Calculated properties

| crystal | space group | functional | volume-normalized absorption cross section of a small nanosphere in water (400–700 nm) [μm²/μm³] | volume-normalized absorption cross section of a small nanosphere in water (700–1350 nm) [μm²/μm³] |
|---|---|---|---|---|
| orthorhombic In2 Mg1 Rh1 | Cmcm | DFT (r2SCAN) | 17 | 4.7 |